Simulation summary

[HSE06+D3(BJ)] S vacancy plus N close to the interface between amorphous SiO2 and a MoS2 monolayer, 1.5 Å from interface 1, on the MoS2 monolayer side (remark: one site in one model; not checked against measurements): passivation reaction energy (negative if exothermic) exchanging atoms with N2 molecules (Fermi level at mid-gap of monolayer MoS2) = -1.20 eV, passivation reaction energy (negative if exothermic) from NH3, releasing 3/2 H2 (Fermi level at mid-gap of monolayer MoS2) = -0.09 eV
[r²SCAN] oxygen vacancy with incorporated nitrogen near the interface of amorphous SiO2 on amorphous InGaZnO4, model 2, at a depth of 0.5 Å in amorphous SiO2 from interface 2 (remark: one site in one model; includes a wider rearrangement of the stack; not checked against measurements): passivation reaction energy (negative if exothermic) exchanging atoms with N2 molecules (Fermi level at mid-gap of amorphous InGaZnO4) = 1.29 eV, passivation reaction energy (negative if exothermic) from NH3, releasing 3/2 H2 (Fermi level at mid-gap of amorphous InGaZnO4) = 2.28 eV